Calculated properties

1. amorphous InGaZnO4, Sr on Zn's site, mean over sites: r2SCAN (remark: the same calculation in HSE06 failed its lab check; a learned potential made the glass) charge-state transition level (0/+1) referenced to the VBM 0.02 eV